{"formula": "a shorted capacitor of tetragonal (P4mm) PbTiO3 (001) between Pt(001) electrodes", "case": "17 cation planes thick, ending in TiO2, at -3% biaxial strain, fcc Pt strained to fit the film, abrupt single-domain model, planes counted from the interface that the polarization points away from", "xc": "r2SCAN+rVV10", "remark": "not checked against measurements", "out-of-plane polar cation-anion offset in cation plane 1 [Å]": 0.45, "out-of-plane polar cation-anion offset in cation plane 2 [Å]": 0.72, "out-of-plane polar cation-anion offset in cation plane 3 [Å]": 0.50, "out-of-plane polar cation-anion offset in cation plane 4 [Å]": 0.73, "out-of-plane polar cation-anion offset in cation plane 5 [Å]": 0.51, "out-of-plane polar cation-anion offset in cation plane 6 [Å]": 0.73}
{"formula": "gas-phase dissociation SnMe3(SiCl3) → SnMe2(SiCl3) + CH3", "xc": "r2SCAN-D4//ωB97X-D3(BJ)", "remark": "not checked against measurements", "bond dissociation energy at 0 K [eV]": 2.63}
{"formula": "orthorhombic Si2N2O", "sg": "No. 36", "case": "O vacancy defect, μ_tot(q = +2) = 0 μB, μ_tot(q = +1) = 1 μB", "xc": "HISS", "remark": "one charge is never the lowest (negative U); such barriers missed their lab check, and real ones can be far lower", "Marcus capture barrier (electron capture at charge +2) [eV]": 0.91, "classical capture barrier from the configuration-coordinate curves (hole capture at charge +1) [eV]": 0.00, "Marcus capture barrier (hole capture at charge +1) [eV]": 0.00}
{"formula": "Si0.5Ge0.5(100)-(2×1) slab whose dimer atoms each carry one H", "case": "reaction Si-H* + TiCl4 → Si-TiCl3* + HCl (ligand exchange on a hydrogen-ended surface), 1.22 nm² simulation cell", "xc": "r2SCAN+rVV10", "remark": "not checked against measurements; one random arrangement of the alloy", "adsorption energy before reaction (negative if bound) [eV]": -0.39, "reaction energy (from the separated reactants to the separated products) [eV]": 1.08, "reaction energy (from the separated reactants to the adsorbed products, before desorption) [eV]": 0.87, "desorption energy of the gaseous product [eV]": 0.21}
{"formula": "clean W(110)", "case": "methoxo(methyl)bis(methylcyclopentadienyl)hafnium adsorbed on a full inhibitor layer of acetylacetone (enol) (bound by Hacac → C5H7O2* + ½ H2; 2.7 per nm²), less one molecule per cell,, 1.48 nm² periodic slab model", "xc": "transition-state theory on r2SCAN+rVV10", "remark": "not checked against measurements; with estimated vibrations", "Arrhenius activation energy of molecular desorption (250 °C) [eV]": 1.84, "log10 of the prefactor of molecular desorption in s⁻¹ (250 °C)": 21.1, "log10 of the rate constant of molecular desorption in s⁻¹ (150 °C)": -0.9, "log10 of the rate constant of molecular desorption in s⁻¹ (250 °C)": 3.3, "log10 of the rate constant of molecular desorption in s⁻¹ (350 °C)": 6.2}
{"formula": "cyclo[CH2CH2CH2CH2CH] on the (111) face of C54 TiSi2, Si-terminated", "xc": "RPBE//rev-vdW-DF2", "remark": "the same calculation in rev-vdW-DF2 missed its lab check", "formation energy (against CH4(g) and H2(g)) [eV]": 4.83}
{"formula": "Br atom adsorbed on the Si-terminated Mo3Si(110) surface", "xc": "r2SCAN+rVV10//rev-vdW-DF2", "remark": "the same calculation in rev-vdW-DF2 missed its lab check on binding energies", "harmonic free energy of adsorption at 10 Pa (200 °C) [eV]": -1.99, "harmonic free energy of adsorption at 10 Pa (300 °C) [eV]": -1.79, "harmonic free energy of adsorption at 10 Pa (400 °C) [eV]": -1.59}
{"formula": "individual Rh ad-atom on Rh(111) whose topmost layer has one in four atoms replaced by Pd", "xc": "r2SCAN+rVV10", "remark": "not checked against measurements; functionals disagree on its spin; the slab's magnetism may be an artefact; the added element's arrangement is assumed", "hopping diffusion barrier in the easiest direction [eV]": 0.510}